Simulation summary

Crystal	Symmetry	Case	Functional	Remark	Result
2×1-reconstructed Ge(100) slab with both atoms of every dimer singly H-terminated	-	N atom (in C8H24N4Ta; bonded to 2 C and Ta; N-C 1.45 Å, N-Ta 1.95 Å) of the adsorbed product of the step Ge-H* + Ta(NMe2)5 → Ge-Ta(NMe2)4* + HNMe2, 0.78 nm⁻² coverage	r²SCAN ΔSCF on r²SCAN+rVV10 geometries	not checked against measurements; the product may have lower forms	initial-state part of the N 1s shift (relative to N bonded to 2 C and Ta in gaseous Ta(NMe2)5, a mean over 5 such atoms) 2.18 eV
wurtzite AlN	P63mc	Sb on N's site, charge +3, spin 3/2, about C3v symmetry, nucleus: Al with 3 N at 1.82 to 1.83 Å and 1 Sb at 2.55 Å, 2.55 Å from the atom with the most spin, mean of 3 alike	hybrid DFT (HSE06)	the ground state is unsure; the isotropic part lacks core polarization	isotropic ²⁷Al hyperfine coupling a -6.13 MHz; axial ²⁷Al hyperfine coupling b (A∥ = a + 2b) 4.16 MHz
Ta4N3	I4/mmm	F migration by the interstitial mechanism, on the way F takes a site of N and pushes that atom out, in the fastest direction, nearly isotropic, under 1 bar each of HF and H2, as if the solution stayed dilute and no compound formed	r²SCAN + harmonic transition-state theory	not checked against measurements	log10 of the permeability in atoms/(m s) (100 °C) -54.0; log10 of the permeability in atoms/(m s) (400 °C) -22.0; log10 of the permeability in atoms/(m s) (800 °C) -7.1
SiH2I on the Si-terminated (10-12) surface of NbSi2 precovered with 6.5 Br/nm²	-	simulation cell of 1.53 nm² in the surface plane	r²SCAN+rVV10//rev-vdW-DF2	the same calculation in rev-vdW-DF2 missed its lab check on clean surfaces; the surface itself rearranges; the layer rearranges into a higher form than its reference, and a lower one may exist	formation energy (against SiH4(g), HI(g) and H2(g)) -0.56 eV